Simulation summary

r²SCAN+rVV10 predicts that Ta substituting for Ti (15-fold site) in Ti2Nb4Co7 (R3m) (1 in 8) has a density of states within about 0.4 eV of the Fermi level of 1.064 states/eV per atom, a spin polarisation near the Fermi level of -5.41 %, a net spin moment of the cell of 36.27 μB and a largest spin moment on one atom of 1.838 μB.
r2SCAN meta-GGA predicts that Sr incorporated on the Mg sublattice in wurtzite magnesium telluride (P6$_{3}$mc, hexagonal) (1 in 24) has a substitution energy of -1.01 eV.
HSE06 hybrid DFT predicts that Ba substituting for Sr in SrBiAs (C2/c) (1 in 10) has a substitution energy of -0.20 eV.
HSE06 hybrid DFT gives Br substituting for Te (site 3 of 3) in Sc5GeTe5 (P-1) (1 in 15) a density of states within about 0.4 eV of the Fermi level of 0.288 states/eV per atom.
PET-OMat-S (machine-learned potential) gives MgAu$_{2}$ZnAl (P3m1, trigonal) an elastic constant C44 of 16.63 GPa, a Poisson's ratio (Hill average) of 0.352, a longitudinal speed of sound in a polycrystal of 3.669 km/s, a transverse speed of sound in a polycrystal of 1.751 km/s and an elastic Debye temperature of 221.2 K.
HISS predicts that Te substituting for Se in Y4CuSeS2 (P2/m) (1 in 4) has a density of states within about 0.4 eV of the Fermi level of 0.425 states/eV per atom.
GGA-PBEsol predicts that the (10-10) face of Fe$_{2}$Co$_{3}$Ge (P-3m1, trigonal) (3.4 Å film) has a net moment of 1.70 μB per atom.
PBEsol+DMFT gives TaNi2 (Fmmm) a largest lasting moment of a d shell in the paramagnet of 0.049 μB, a largest instantaneous moment of a d shell of 1.040 μB and a mass enhancement of the quasiparticles of 1.157.
HSE06 hybrid DFT gives a neutral Au-on-Pd antisite (next to 2 Au and 10 Pd) in Pd7Au2 (P-31m) (27-atom cell, Au-rich) (remark: doubtful: it includes the strain energy of another functional's geometry) a defect formation energy of -0.33 eV.
HSEsol predicts that a sheet of IrNiSe4 (C2/m) (3 layers) has a calculated band gap of 0.00 eV.
r2SCAN meta-GGA predicts that a neutral Te vacancy defect (site 1 of 2) in Y$_{8}$Sb$_{3}$PTe$_{4}$ (R-3m, rhombohedral) (32-atom cell) has a density of states within about 0.4 eV of the Fermi level of 0.456 states/eV per atom.
DFT-LDA predicts that ZnAl$_{2}$SiAs$_{4}$ (I-42m, tetragonal) has a bulk modulus of 77 GPa.